DFT results

r²SCAN+rVV10 predicts that the reaction H2 → H* + H* (dissociative adsorption) on m-WO<sub>3</sub>(001) (clean) (1.08 nm² cell) has a d(H–O) at the TS (bond formed) of 1.11 Å, a d(H–W) at the TS (bond formed) of 1.93 Å, a transition-state interatomic distance of the H–H bond broken in the reaction of 1.12 Å and a ν<sub>i</sub>(TS), lower bound of 261 cm^-1.